{"formula": "monoclinic NiMnSeS3", "sg": "Cm", "xc": "rev-vdW-DF2", "magnetization M [μB per atom]": 0.39}
{"formula": "NpOSe", "sg": "P4/nmm", "case": "+0.8% uniaxial strain along [100]", "xc": "PBEsol+SOC", "magnetization M [μB per atom]": 0.89}
{"formula": "triclinic C10H2CuF12O4", "sg": "P-1", "xc": "LDA", "magnetization M [μB per atom]": 0.03}
{"formula": "Ni3In2", "sg": "P-3m1", "case": "on the lattice of Au3In2", "xc": "TPSS", "magnetization M [μB per atom]": 0.19}
{"formula": "triclinic C14H22CuN4", "sg": "P-1", "case": "under an applied pressure of 1 GPa", "xc": "HSE06+D3(BJ)", "remark": "doubtful: the cell isn't fully relaxed", "magnetization M [μB per atom]": 0.02}
{"formula": "murdochite-type MnMg6O8", "case": "uniaxial strain ε = -1% along [001]", "xc": "LDA", "magnetization M [μB per atom]": 0.20}
{"formula": "BiVCl6", "sg": "R-3", "case": "+1% uniaxial strain along [0001]", "xc": "PBEsol", "magnetization M [μB per atom]": 0.25}
{"formula": "triclinic FeGe2F6", "sg": "P-1", "case": "-3% (001) biaxial strain", "xc": "HSE06", "magnetization M [μB per atom]": 0.44}
{"formula": "tetragonal Ga2CuAu4Mn", "sg": "P4/mmm", "case": "cell parameters taken from MnRh4CuGa2", "xc": "SCAN", "magnetization M [μB per atom]": 0.48}
{"formula": "MoCoSi", "sg": "F-43m", "xc": "r²SCAN", "magnetization M [μB per atom]": 0.30}
{"formula": "GaNi6Si", "sg": "P4/mmm", "xc": "r²SCAN", "magnetization M [μB per atom]": 0.15}
{"formula": "tetragonal PuSi3", "sg": "P4/mmm", "xc": "LDA", "magnetization M [μB per atom]": 0.00}
{"formula": "tetragonal CoRh2As", "sg": "I4/mmm", "xc": "HSE06", "magnetization M [μB per atom]": 0.65}
{"formula": "tetragonal Pt3Cr", "sg": "I4/mmm", "case": "ferromagnetic configuration", "xc": "r²SCAN", "magnetization M [μB per atom]": 0.69, "experiment": "Pt3Cr (Cu3Au type, Pm-3m): saturation moment per atom = 0.545 μB (0 K, ordered state)"}
{"formula": "hexagonal GaHgMn4C2", "sg": "P-6m2", "xc": "LDA", "magnetization M [μB per atom]": 0.98}
{"formula": "rhombohedral TaVNi2O6", "sg": "R3", "xc": "r2SCAN+rVV10", "magnetization M [μB per atom]": 0.20}
{"formula": "rhombohedral IrCdF6", "sg": "R-3", "xc": "r²SCAN", "magnetization M [μB per atom]": 0.12}
{"formula": "CoNiCu", "sg": "P3m1", "xc": "rSCAN", "magnetization M [μB per atom]": 0.83}
{"formula": "tetragonal NiPt2Co3Pd2", "sg": "I-4m2", "case": "-0.75% (100) biaxial strain", "xc": "PBEsol", "magnetization M [μB per atom]": 0.98}
{"formula": "tetragonal Ni2NpSi2", "sg": "I4/mmm", "case": "+2.25% (110) biaxial strain", "xc": "mBEEF", "magnetization M [μB per atom]": 0.08}
{"formula": "cubic Sn3Cr13", "sg": "Pm-3m", "xc": "PBEsol", "remark": "doubtful", "magnetization M [μB per atom]": 0.38}
{"formula": "tetragonal CuMnHf4", "sg": "P4/mmm", "case": "uniaxial strain ε = +1% along [100]", "xc": "AM05", "magnetization M [μB per atom]": 0.08}
{"formula": "trigonal Sn2Co4Mo3", "sg": "P-3m1", "case": "[1-100]–[0001] shear strain: +1.12%", "xc": "r²SCAN", "magnetization M [μB per atom]": 0.81}
{"formula": "tetragonal Fe2YSrO5", "sg": "P4/mmm", "xc": "PBEsol+SOC", "magnetization M [μB per atom]": 0.81}